First-principles data

a Ga dangling bond (backed by two As and one O) near the interface of Al2O3 on Ga-terminated GaAs(001), 0.8 Å into the GaAs from interface 1, the upper cation-terminated (001) face of GaAs against Al2O3, total charge 0, reaction: Ga-H → bare Ga + H in a nearby bond by r2SCAN meta-GGA (remark: one path at one site in one model; the bonds that change differ from those named; a higher saddle may be missing; not checked against measurements) -> energy barrier from the initial state to the transition state 2.15 eV, reverse barrier 0.69 eV
dissociation of GeF3I into GeF3 and I in the gas phase by ωB97M-V//ωB97X-D3(BJ) (remark: not checked against measurements) -> energy required to break the bond at T = 0 K 2.62 eV